Calculated properties

We ran r2SCAN+rVV10 on La<sub>4</sub>N<sub>2</sub>Se<sub>3</sub> (C2/c, no. 15) and found that its vibrational Helmholtz energy A<sub>vib</sub> at 50 K is 34 meV atom⁻¹, its vibrational Helmholtz energy A<sub>vib</sub> at 100 K is 29 meV atom⁻¹, its vibrational Helmholtz energy A<sub>vib</sub> at 200 K is 9 meV atom⁻¹, its vibrational Helmholtz energy A<sub>vib</sub> at 298 K is -21 meV atom⁻¹, its vibrational Helmholtz energy A<sub>vib</sub> at 600 K is -157 meV atom⁻¹ and its vibrational Helmholtz energy A<sub>vib</sub> at 1000 K is -396 meV atom⁻¹.
When Ba<sub>2</sub>InOsO<sub>6</sub> (Fm-3m, no. 225) is calculated with r²SCAN, the vibrational Helmholtz energy A<sub>vib</sub> at 50 K is 53 meV atom⁻¹, the vibrational Helmholtz energy A<sub>vib</sub> at 100 K is 51 meV atom⁻¹, the vibrational Helmholtz energy A<sub>vib</sub> at 200 K is 38 meV atom⁻¹, the vibrational Helmholtz energy A<sub>vib</sub> at 298 K is 16 meV atom⁻¹, the vibrational Helmholtz energy A<sub>vib</sub> at 600 K is -89 meV atom⁻¹ and the vibrational Helmholtz energy A<sub>vib</sub> at 1000 K is -285 meV atom⁻¹.
When BaFe4O7 (P63/m) is calculated with r2SCAN+U, the vibrational Helmholtz energy A<sub>vib</sub> at 50 K is 63 meV atom⁻¹, the vibrational Helmholtz energy A<sub>vib</sub> at 100 K is 61 meV atom⁻¹, the vibrational Helmholtz energy A<sub>vib</sub> at 200 K is 51 meV atom⁻¹, the vibrational Helmholtz energy A<sub>vib</sub> at 298 K is 34 meV atom⁻¹, the vibrational Helmholtz energy A<sub>vib</sub> at 600 K is -56 meV atom⁻¹ and the vibrational Helmholtz energy A<sub>vib</sub> at 1000 K is -231 meV atom⁻¹.
When Sc<sub>2</sub>O<sub>2</sub>Se (P6<sub>3</sub>/mmc, no. 194) is calculated with r²SCAN, the vibrational Helmholtz energy A<sub>vib</sub> at 50 K is 57 meV atom⁻¹, the vibrational Helmholtz energy A<sub>vib</sub> at 100 K is 55 meV atom⁻¹, the vibrational Helmholtz energy A<sub>vib</sub> at 200 K is 46 meV atom⁻¹, the vibrational Helmholtz energy A<sub>vib</sub> at 298 K is 29 meV atom⁻¹, the vibrational Helmholtz energy A<sub>vib</sub> at 600 K is -62 meV atom⁻¹ and the vibrational Helmholtz energy A<sub>vib</sub> at 1000 K is -240 meV atom⁻¹.
When MgCdTe<sub>2</sub> (R3m, no. 160) is calculated with r2SCAN+rVV10, the vibrational Helmholtz energy A<sub>vib</sub> at 50 K is 23 meV atom⁻¹, the vibrational Helmholtz energy A<sub>vib</sub> at 100 K is 15 meV atom⁻¹, the vibrational Helmholtz energy A<sub>vib</sub> at 200 K is -13 meV atom⁻¹, the vibrational Helmholtz energy A<sub>vib</sub> at 298 K is -52 meV atom⁻¹, the vibrational Helmholtz energy A<sub>vib</sub> at 600 K is -215 meV atom⁻¹ and the vibrational Helmholtz energy A<sub>vib</sub> at 1000 K is -491 meV atom⁻¹.
When Mg<sub>2</sub>TiSnO<sub>6</sub> (R3, no. 146) is calculated with r²SCAN, the vibrational Helmholtz energy A<sub>vib</sub> at 50 K is 73 meV atom⁻¹, the vibrational Helmholtz energy A<sub>vib</sub> at 100 K is 72 meV atom⁻¹, the vibrational Helmholtz energy A<sub>vib</sub> at 200 K is 66 meV atom⁻¹, the vibrational Helmholtz energy A<sub>vib</sub> at 298 K is 53 meV atom⁻¹, the vibrational Helmholtz energy A<sub>vib</sub> at 600 K is -20 meV atom⁻¹ and the vibrational Helmholtz energy A<sub>vib</sub> at 1000 K is -172 meV atom⁻¹.
We ran r2SCAN+rVV10 on BaPo (Fm-3m) and found that its vibrational Helmholtz energy A<sub>vib</sub> at 50 K is 11 meV atom⁻¹, its vibrational Helmholtz energy A<sub>vib</sub> at 100 K is 0.0 meV atom⁻¹, its vibrational Helmholtz energy A<sub>vib</sub> at 200 K is -38 meV atom⁻¹, its vibrational Helmholtz energy A<sub>vib</sub> at 298 K is -88 meV atom⁻¹, its vibrational Helmholtz energy A<sub>vib</sub> at 600 K is -287 meV atom⁻¹ and its vibrational Helmholtz energy A<sub>vib</sub> at 1000 K is -610 meV atom⁻¹.
When Cd<sub>2</sub>Si<sub>2</sub>AsP<sub>3</sub> (C2, no. 5) is calculated with r²SCAN, the vibrational Helmholtz energy A<sub>vib</sub> at 50 K is 45 meV atom⁻¹, the vibrational Helmholtz energy A<sub>vib</sub> at 100 K is 42 meV atom⁻¹, the vibrational Helmholtz energy A<sub>vib</sub> at 200 K is 27 meV atom⁻¹, the vibrational Helmholtz energy A<sub>vib</sub> at 298 K is 2 meV atom⁻¹, the vibrational Helmholtz energy A<sub>vib</sub> at 600 K is -113 meV atom⁻¹ and the vibrational Helmholtz energy A<sub>vib</sub> at 1000 K is -324 meV atom⁻¹.
When AlCrSbO6 (P42nm) is calculated with r2SCAN+U, the vibrational Helmholtz energy A<sub>vib</sub> at 50 K is 82 meV atom⁻¹, the vibrational Helmholtz energy A<sub>vib</sub> at 100 K is 81 meV atom⁻¹, the vibrational Helmholtz energy A<sub>vib</sub> at 200 K is 76 meV atom⁻¹, the vibrational Helmholtz energy A<sub>vib</sub> at 298 K is 65 meV atom⁻¹, the vibrational Helmholtz energy A<sub>vib</sub> at 600 K is -2 meV atom⁻¹ and the vibrational Helmholtz energy A<sub>vib</sub> at 1000 K is -143 meV atom⁻¹.
When Gd<sub>2</sub>CF<sub>2</sub> (P-3m1, no. 164) is calculated with r²SCAN, the vibrational Helmholtz energy A<sub>vib</sub> at 50 K is 44 meV atom⁻¹, the vibrational Helmholtz energy A<sub>vib</sub> at 100 K is 42 meV atom⁻¹, the vibrational Helmholtz energy A<sub>vib</sub> at 200 K is 28 meV atom⁻¹, the vibrational Helmholtz energy A<sub>vib</sub> at 298 K is 5 meV atom⁻¹, the vibrational Helmholtz energy A<sub>vib</sub> at 600 K is -108 meV atom⁻¹ and the vibrational Helmholtz energy A<sub>vib</sub> at 1000 K is -314 meV atom⁻¹.
We ran r2SCAN+rVV10 on Rb2P3 (Fmmm) and found that its vibrational Helmholtz energy A<sub>vib</sub> at 50 K is 32 meV atom⁻¹, its vibrational Helmholtz energy A<sub>vib</sub> at 100 K is 25 meV atom⁻¹, its vibrational Helmholtz energy A<sub>vib</sub> at 200 K is 1 meV atom⁻¹, its vibrational Helmholtz energy A<sub>vib</sub> at 298 K is -34 meV atom⁻¹, its vibrational Helmholtz energy A<sub>vib</sub> at 600 K is -182 meV atom⁻¹ and its vibrational Helmholtz energy A<sub>vib</sub> at 1000 K is -438 meV atom⁻¹.
We ran r²SCAN on Hf3NiPd3As4 (Pm) and found that its vibrational Helmholtz energy A<sub>vib</sub> at 50 K is 27 meV atom⁻¹, its vibrational Helmholtz energy A<sub>vib</sub> at 100 K is 23 meV atom⁻¹, its vibrational Helmholtz energy A<sub>vib</sub> at 200 K is 1 meV atom⁻¹, its vibrational Helmholtz energy A<sub>vib</sub> at 298 K is -31 meV atom⁻¹, its vibrational Helmholtz energy A<sub>vib</sub> at 600 K is -174 meV atom⁻¹ and its vibrational Helmholtz energy A<sub>vib</sub> at 1000 K is -423 meV atom⁻¹.
When LuY<sub>15</sub>O<sub>24</sub> (C2, no. 5) is calculated with r²SCAN, the vibrational Helmholtz energy A<sub>vib</sub> at 50 K is 59 meV atom⁻¹, the vibrational Helmholtz energy A<sub>vib</sub> at 100 K is 58 meV atom⁻¹, the vibrational Helmholtz energy A<sub>vib</sub> at 200 K is 49 meV atom⁻¹, the vibrational Helmholtz energy A<sub>vib</sub> at 298 K is 33 meV atom⁻¹, the vibrational Helmholtz energy A<sub>vib</sub> at 600 K is -56 meV atom⁻¹ and the vibrational Helmholtz energy A<sub>vib</sub> at 1000 K is -230 meV atom⁻¹.
When SrAl<sub>4</sub>O<sub>7</sub> (Pmn2<sub>1</sub>, no. 31) is calculated with r²SCAN, the vibrational Helmholtz energy A<sub>vib</sub> at 50 K is 84 meV atom⁻¹, the vibrational Helmholtz energy A<sub>vib</sub> at 100 K is 83 meV atom⁻¹, the vibrational Helmholtz energy A<sub>vib</sub> at 200 K is 74 meV atom⁻¹, the vibrational Helmholtz energy A<sub>vib</sub> at 298 K is 60 meV atom⁻¹, the vibrational Helmholtz energy A<sub>vib</sub> at 600 K is -16 meV atom⁻¹ and the vibrational Helmholtz energy A<sub>vib</sub> at 1000 K is -170 meV atom⁻¹.
We ran r²SCAN on Cr<sub>2</sub>GaC (P6<sub>3</sub>/mmc, no. 194) and found that its vibrational Helmholtz energy A<sub>vib</sub> at 50 K is 59 meV atom⁻¹, its vibrational Helmholtz energy A<sub>vib</sub> at 100 K is 57 meV atom⁻¹, its vibrational Helmholtz energy A<sub>vib</sub> at 200 K is 47 meV atom⁻¹, its vibrational Helmholtz energy A<sub>vib</sub> at 298 K is 28 meV atom⁻¹, its vibrational Helmholtz energy A<sub>vib</sub> at 600 K is -67 meV atom⁻¹ and its vibrational Helmholtz energy A<sub>vib</sub> at 1000 K is -250 meV atom⁻¹.
When RbYbO<sub>2</sub> (R-3m, no. 166) is calculated with r²SCAN, the vibrational Helmholtz energy A<sub>vib</sub> at 50 K is 44 meV atom⁻¹, the vibrational Helmholtz energy A<sub>vib</sub> at 100 K is 41 meV atom⁻¹, the vibrational Helmholtz energy A<sub>vib</sub> at 200 K is 26 meV atom⁻¹, the vibrational Helmholtz energy A<sub>vib</sub> at 298 K is 1 meV atom⁻¹, the vibrational Helmholtz energy A<sub>vib</sub> at 600 K is -115 meV atom⁻¹ and the vibrational Helmholtz energy A<sub>vib</sub> at 1000 K is -326 meV atom⁻¹.
When Nb4Co5Bi5 (I-4) is calculated with r²SCAN, the vibrational Helmholtz energy A<sub>vib</sub> at 50 K is 32 meV atom⁻¹, the vibrational Helmholtz energy A<sub>vib</sub> at 100 K is 28 meV atom⁻¹, the vibrational Helmholtz energy A<sub>vib</sub> at 200 K is 9 meV atom⁻¹, the vibrational Helmholtz energy A<sub>vib</sub> at 298 K is -20 meV atom⁻¹, the vibrational Helmholtz energy A<sub>vib</sub> at 600 K is -152 meV atom⁻¹ and the vibrational Helmholtz energy A<sub>vib</sub> at 1000 K is -387 meV atom⁻¹.
When Tl(NH3)2Cl (C2/c) is calculated with r2SCAN+rVV10, the vibrational Helmholtz energy A<sub>vib</sub> at 50 K is 206 meV atom⁻¹, the vibrational Helmholtz energy A<sub>vib</sub> at 100 K is 203 meV atom⁻¹, the vibrational Helmholtz energy A<sub>vib</sub> at 200 K is 189 meV atom⁻¹, the vibrational Helmholtz energy A<sub>vib</sub> at 298 K is 170 meV atom⁻¹, the vibrational Helmholtz energy A<sub>vib</sub> at 600 K is 86 meV atom⁻¹ and the vibrational Helmholtz energy A<sub>vib</sub> at 1000 K is -66 meV atom⁻¹.
We ran r²SCAN on Tm(SO<sub>4</sub>)(OH) (P2<sub>1</sub>/c, no. 14) and found that its vibrational Helmholtz energy A<sub>vib</sub> at 50 K is 117 meV atom⁻¹, its vibrational Helmholtz energy A<sub>vib</sub> at 100 K is 116 meV atom⁻¹, its vibrational Helmholtz energy A<sub>vib</sub> at 200 K is 108 meV atom⁻¹, its vibrational Helmholtz energy A<sub>vib</sub> at 298 K is 94 meV atom⁻¹, its vibrational Helmholtz energy A<sub>vib</sub> at 600 K is 23 meV atom⁻¹ and its vibrational Helmholtz energy A<sub>vib</sub> at 1000 K is -121 meV atom⁻¹.
When Sr<sub>2</sub>CdZnO<sub>2</sub>S<sub>2</sub> (P3m1, no. 156) is calculated with r²SCAN, the vibrational Helmholtz energy A<sub>vib</sub> at 50 K is 40 meV atom⁻¹, the vibrational Helmholtz energy A<sub>vib</sub> at 100 K is 36 meV atom⁻¹, the vibrational Helmholtz energy A<sub>vib</sub> at 200 K is 19 meV atom⁻¹, the vibrational Helmholtz energy A<sub>vib</sub> at 298 K is -8 meV atom⁻¹, the vibrational Helmholtz energy A<sub>vib</sub> at 600 K is -132 meV atom⁻¹ and the vibrational Helmholtz energy A<sub>vib</sub> at 1000 K is -354 meV atom⁻¹.
We ran r²SCAN on CaBiRuO<sub>6</sub> (P-31c, no. 163) and found that its vibrational Helmholtz energy A<sub>vib</sub> at 50 K is 64 meV atom⁻¹, its vibrational Helmholtz energy A<sub>vib</sub> at 100 K is 62 meV atom⁻¹, its vibrational Helmholtz energy A<sub>vib</sub> at 200 K is 52 meV atom⁻¹, its vibrational Helmholtz energy A<sub>vib</sub> at 298 K is 35 meV atom⁻¹, its vibrational Helmholtz energy A<sub>vib</sub> at 600 K is -54 meV atom⁻¹ and its vibrational Helmholtz energy A<sub>vib</sub> at 1000 K is -228 meV atom⁻¹.
We ran r2SCAN+rVV10 on GaAlBi2 (R3m) and found that its vibrational Helmholtz energy A<sub>vib</sub> at 50 K is 25 meV atom⁻¹, its vibrational Helmholtz energy A<sub>vib</sub> at 100 K is 18 meV atom⁻¹, its vibrational Helmholtz energy A<sub>vib</sub> at 200 K is -9 meV atom⁻¹, its vibrational Helmholtz energy A<sub>vib</sub> at 298 K is -46 meV atom⁻¹, its vibrational Helmholtz energy A<sub>vib</sub> at 600 K is -205 meV atom⁻¹ and its vibrational Helmholtz energy A<sub>vib</sub> at 1000 K is -474 meV atom⁻¹.
When CaNiRuO<sub>6</sub> (C2, no. 5) is calculated with r2SCAN+U, the vibrational Helmholtz energy A<sub>vib</sub> at 50 K is 70 meV atom⁻¹, the vibrational Helmholtz energy A<sub>vib</sub> at 100 K is 69 meV atom⁻¹, the vibrational Helmholtz energy A<sub>vib</sub> at 200 K is 60 meV atom⁻¹, the vibrational Helmholtz energy A<sub>vib</sub> at 298 K is 45 meV atom⁻¹, the vibrational Helmholtz energy A<sub>vib</sub> at 600 K is -37 meV atom⁻¹ and the vibrational Helmholtz energy A<sub>vib</sub> at 1000 K is -200 meV atom⁻¹.
We ran r²SCAN on Nd<sub>3</sub>RuO<sub>7</sub> (Amm2, no. 38) and found that its vibrational Helmholtz energy A<sub>vib</sub> at 50 K is 58 meV atom⁻¹, its vibrational Helmholtz energy A<sub>vib</sub> at 100 K is 56 meV atom⁻¹, its vibrational Helmholtz energy A<sub>vib</sub> at 200 K is 45 meV atom⁻¹, its vibrational Helmholtz energy A<sub>vib</sub> at 298 K is 26 meV atom⁻¹, its vibrational Helmholtz energy A<sub>vib</sub> at 600 K is -71 meV atom⁻¹ and its vibrational Helmholtz energy A<sub>vib</sub> at 1000 K is -255 meV atom⁻¹.